Crystal	Symmetry	System	Method	Average DOS within approximately ±0.2 eV of the Fermi level [states/eV per atom]
Ba2PtCuZn6	R-3m	(11-20) surface, 9.9 Å film	HSE12s	0.428